Calculated properties

Calculations on an Au_Si center in 4H-silicon carbide (4H polytype, charge -1, spin 1, on the hexagonal site of Si, about Cs symmetry, nucleus: Si with 4 C at 1.82 to 1.89 Å, 3.16 Å from the atom with the most spin) with HSE (remark: the ground state is unsure) yield a Voronoi spin population of the atom of 0.002 electrons, a s-orbital spin population in the atom's PAW sphere of -0.002 electrons, a p-projected spin magnetization within the atom's PAW sphere of -0.004 electrons and a d-orbital spin population in the atom's PAW sphere of 0.005 electrons.
Calculations on the (La_Zr–Cl_O) defect complex in monoclinic zirconia (charge +1, spin 1/2, on the O site with 3 Zr at a mean 2.09 Å, about C1 symmetry, nucleus: Cl with 2 O at 2.35 to 2.68 Å, 3 Zr at 2.49 to 2.97 Å and 1 La at 2.84 Å, part of the defect, 2.35 Å from the atom with the most spin) with DD-PBE0 on HSE06 geometries (remark: this charge is never the stable one) yield a Voronoi spin population of the atom of 0.153 electrons.
With DD-PBE0 on HSE06 geometries, we obtain for the (H_i–Al_La) defect complex in hexagonal lanthanum oxide (charge 0, spin 1/2, about C1 symmetry, nucleus: La with 7 O at 2.33 to 2.75 Å, 3.86 Å from the atom with the most spin) (remark: this charge is never the stable one; the cell is far too small for this state) a Voronoi spin population of the atom of 0.005 electrons.
Calculations on Ga on As's site next to N on As's site in zinc-blende GaAs (F-43m) (charge +1, spin 1/2, about C1 symmetry, nucleus: Ga with 3 As at 2.43 to 2.45 Å and 1 Ga at 2.56 Å, 2.56 Å from the atom with the most spin) with DD-PBE0 on HSE06 geometries yield a Voronoi spin population of the atom of 0.177 electrons.
Calculations on the (F_O–F_O) defect complex in rutile titanium dioxide (P4_2/mnm) (charge +1, spin 1/2, about C1 symmetry, nucleus: Ti with 6 O at 2.01 to 2.04 Å, with the most spin) with r2SCAN on HSE06 geometries (remark: this charge is never the stable one) yield a Voronoi spin population of the atom of 0.483 electrons.
Calculations on the (S_C–N_C) defect complex in cubic diamond (carbon) (charge 0, spin 1/2, about Cs symmetry, nucleus: C with 4 C at 1.53 to 1.57 Å, 2.89 Å from the atom with the most spin, mean of 2 alike) with r2SCAN on HSE06 geometries (remark: this charge is never the stable one) yield a Voronoi spin population of the atom of 0.009 electrons.
With PBEsol on HSE06 geometries, we obtain for the (Cr_i–Zn_Si) defect complex in diamond cubic silicon (Fd-3m) (charge 0, spin 2, about Cs symmetry, nucleus: Si with 4 Si at 2.33 to 2.36 Å, 4.88 Å from the atom with the most spin) a Voronoi spin population of the atom of 0.032 electrons.
Calculations on the (V_O–F_O) defect complex in hafnium silicate (I4_1/amd) (charge 0, spin 1/2, about Cs symmetry, nucleus: Hf with 7 O at 2.08 to 2.27 Å, 2.98 Å from the atom with the most spin) with r2SCAN on HSE06 geometries (remark: this charge is never the stable one) yield a Voronoi spin population of the atom of 0.055 electrons.
With PBEsol on HSE06 geometries, we obtain for the (F_i–V_Ge) defect complex in germanium-I (at the measured lattice, charge 0, spin 1/2, about Cs symmetry, nucleus: Ge with 4 Ge at 2.44 to 2.46 Å, 4.03 Å from the atom with the most spin, mean of 2 alike) (remark: sensitive to the k-mesh) a Voronoi spin population of the atom of 0.032 electrons.
Calculations on Ti on Hf's site in HfO2 (Pca21) (charge -1, spin 1/2, about C1 symmetry, nucleus: Hf with 7 O at 2.05 to 2.27 Å, 3.54 Å from the atom with the most spin) with PBEsol on HSE06 geometries (remark: the electron may be partly the host's own) yield a Voronoi spin population of the atom of 0.001 electrons.
Calculations on the (O_i–W_Hf) defect complex in HZO (Pc) (polar orthorhombic phase, Hf and Zr in alternate (001) planes, charge -1, spin 1/2, about C1 symmetry, nucleus: Hf with 7 O at 2.07 to 2.26 Å, 3.6 Å from the atom with the most spin) with PBEsol on HSE06 geometries yield a Voronoi spin population of the atom of 0.008 electrons.
Calculations on the (V_Al–Hf_Al) defect complex in sapphire (alumina) (charge 0, spin 1, about C1 symmetry, nucleus: Hf with 6 O at 1.90 to 2.25 Å, part of the defect, 3.48 Å from the atom with the most spin) with DD-PBE0 on HSE06 geometries yield a Voronoi spin population of the atom of -0.001 electrons.